DFT results

GaP (F-43m) at a substitutional Zn doping level of 7.7×10²⁰ cm⁻³ (Ga-site dopant fraction x = 3.12%), periodic neutral impurities, r2SCAN lattice of the undoped host, spin-orbit coupling neglected / HSE06 on r2SCAN geometries (remark: not checked against measurements) / hole–dopant scattering potential (rms matrix element × cell volume) for states 0.58 Å⁻¹ apart and 0.27 eV from the band edge 47 eV Å³
a-GaZnO (Ga:Zn = 1:1), Ga atom (bonded to 4 O; 3.57 Å from the defect) at interstitial H (charge -1; as H on metal; nearest metals Ga at 1.5 Å, Zn at 2.8 Å, Zn at 2.9 Å, Ga at 3.1 Å and Ga at 3.2 Å) / HSE06 on r2SCAN geometries (remark: such values missed their lab check; a learned potential made the glass; usually not the lowest form at this charge) / ⁷¹Ga C_Q 28.8 MHz